First-principles data

cubic ordered CsI0.5Br0.5 in Fm-3m, cubic, +1.6% biaxial strain in the (001) plane
functional: DFT (LDA)
ε(0): 8.0

cubic ordered BaZr0.5Ti0.5O3 in Fm-3m, cubic
functional: DFT-PBEsol
ε(0): 112.9